According to r²SCAN+rVV10, the etch step SF4(g) → F (on 1 Ge) + SF3 (on 1 Ge) (SF4 breaking its S-F bond) on bare Ge(111), with adatoms and rest atoms (2×2) (1.66 nm² surface cell) has a F-S distance at the transition state (a bond that the reaction breaks) of 1.88 Å.